Calculated properties

crystal  system  functional  remark  shortest Pt–Pt bond length [Å]  longest Pt–Pt bond length [Å]  Pt–C bond length to the adsorbate [Å]  Pt–O bond length to the adsorbate [Å]
bare Pt(111)  surface Pt atom (bonded to 9 Pt, and to C and O of the adsorbate; 0.4 Å above the adsorbate-free surface's top heavy atom) beside the adsorbed product of the step OMe* → O* + CH3* (earlier: OMe is adsorbed alone), coverage 0.94 per nm²  r2SCAN+rVV10  the program warned about the relaxation's electronic state; the product may have lower forms  2.67  3.11  2.06  2.07